First-principles data

Calculations on LaIr [Pm-3m] with PBE yield a magnetic moment of 0.00 μB per atom.